1. YHf<sub>2</sub>NbO<sub>8</sub> [I-4]: TPSSh calculated band gap 4.50 eV
2. LiScAlBiO<sub>6</sub> [R3], -1.5% axial strain in the [1-100] direction: DFT (PBEsol) static permittivity 15.2
3. InAlGa2PSb3 [Cm]: r2SCAN meta-GGA energy of formation -0.26 eV/atom
4. BaNbNiAs<sub>2</sub> [I-4m2]: r2SCAN meta-GGA resistivity from phonons at 300 K (in the basal plane) 107.5 μΩ cm, resistivity from phonons at 300 K (along c) 197.0 μΩ cm, electron-phonon coupling constant λ 0.591, electrons' mean free path at 300 K 1.869 nm
5. Ba2HfOS3 [Immm]: r2SCAN meta-GGA lowest optical phonon at the zone centre (negative if imaginary) 14.61 cm⁻¹, mean electronic relative permittivity 5.389, long-wavelength refractive index (mean over directions) 2.321
6. Ta2CSn [R-3m]: MACE-MPA-0 (machine-learned potential) bulk modulus 183 GPa
7. HgZn<sub>3</sub>S<sub>2</sub>Se<sub>2</sub> [Amm2]: PET-OMAD-S (machine-learned potential) energy of formation -0.58 eV/atom
8. Co<sub>7</sub>In [Fm-3m], at the lattice parameters of Rh<sub>7</sub>In: r2SCAN meta-GGA density of states within about 0.2 eV of the Fermi level 1.041 states/eV per atom, spin polarisation near the Fermi level -67.96 %, largest spin moment on one atom 2.047 μB
9. SnSi3 [P3m1], -1% uniaxial strain along [0001]: DFT (PBEsol) calculated band gap 0.00 eV
10. VRh2Ga [Fm-3m]: r2SCAN meta-GGA volume 13.8 Å³/atom
11. YNbO<sub>4</sub> [P2/c], -1.2% axial strain in the [100] direction: HSE06 hybrid DFT longest distance from O to its first shell of neighbours 1.953 Å, mean transverse strain 0.378 %
12. Sc<sub>2</sub>AgSn [Fm-3m]: r2SCAN meta-GGA calculated band gap 0.00 eV